{"formula": "TaMo2SnSe4S4", "sg": "P3m1, #156", "xc": "PBE", "remark": "doubtful: it includes the strain energy of another functional's geometry", "formation energy [eV atom⁻¹]": -0.56}
{"formula": "lanthanum nickel dicarbide (LaNiC2)", "sg": "Amm2, #38", "case": "(010) surface plane, t_film = 6.9 Å", "xc": "r²SCAN", "average DOS within approximately ±0.2 eV of the Fermi level [states/eV per atom]": 0.538}
{"formula": "(110) HfZrC2 surface", "sg": "P4/mmm, #123", "case": "t_film = 4.7 Å", "xc": "PET-OMAD-S (machine-learned potential)", "surface formation energy [J/m2]": 1.84}
{"formula": "(110) PdNiSi2 surface", "sg": "Pmm2, #25", "case": "t_film = 9.1 Å", "xc": "PBEsol", "surface formation energy [J/m2]": 1.01}
{"formula": "(11-20) SnSi3C4 surface", "sg": "P3m1, #156", "case": "t_film = 8.0 Å", "xc": "PBEsol", "average nearest-neighbor distance ⟨d_NN⟩ [Å]": 1.868, "vertical distance between the film's topmost and bottommost nuclei [Å]": 7.299, "min. internuclear distance [Å]": 1.748}
{"formula": "molybdenum hemicarbide (Mo2C)", "sg": "Pbcn, #60", "case": "(010) surface plane, t_film = 12.1 Å", "xc": "PBE", "surface formation energy [J/m2]": 2.99}
{"formula": "Cd2SSe", "sg": "R3m", "case": "P substituting for Se (site 2 of 2), 12.5% P", "xc": "HSE06", "calculated gap between the highest occupied and lowest unoccupied levels [eV]": 0.000}
{"formula": "Li2HfWO6", "sg": "R3, #146", "xc": "r²SCAN", "calculated energy band gap [eV]": 3.44}
{"formula": "Bi2InSbTe3Se3", "case": "neutral Sb-on-Bi antisite (next to 4 Se and 2 Te) in a sheet, 20-atom cell", "xc": "PBE", "z_max − z_min of the atomic positions [Å]": 7.340, "mean radial displacement of the defect's first coordination shell (positive outward) [Å]": -0.050, "largest displacement magnitude among host-lattice atoms [Å]": 0.086}
{"formula": "CdZn3S2Se2", "sg": "P3m1, #156", "xc": "revPBE", "calculated minimum direct band gap [eV]": 0.814}
{"formula": "Hg3ZnTe4", "sg": "P-43m, #215", "case": "Bi_Te defect, 1 out of 16", "xc": "PBEsol", "cell length a [Å]": 6.408, "mean distance between the dopant and its 4 nearest neighbours [Å]": 2.765, "change in average atomic volume [%]": 0.254}
{"formula": "roquesite (copper indium disulfide)", "case": "(110) surface plane, t_film = 3.9 Å", "xc": "r²SCAN", "remark": "doubtful: it includes the strain energy of another functional's geometry", "surface formation energy [J/m2]": 0.44}
{"formula": "Sr3ZrTi2O9", "sg": "Cmmm, #65", "xc": "r²SCAN", "volume per atom [A^3/atom]": 12.8}
{"formula": "ZrTi3VN5", "sg": "I4mm, #107", "xc": "MACE-MPA-0 (machine-learned potential)", "remark": "without LO-TO splitting", "highest Γ-point phonon frequency [cm⁻¹]": 551}
{"formula": "Cd2TeS", "sg": "P-4m2", "xc": "PET-OMAD-S+D3(BJ) (machine-learned potential)", "volume per atom [A^3/atom]": 28.2}
{"formula": "BiTaNbGe2Sb", "sg": "Imm2, #44", "xc": "r²SCAN", "remark": "doubtful: it includes the strain energy of another functional's geometry", "E_mix (ref. BiNb2Ge2Sb and BiTa2Ge2Sb, both P4mm) [meV/atom]": -1.138}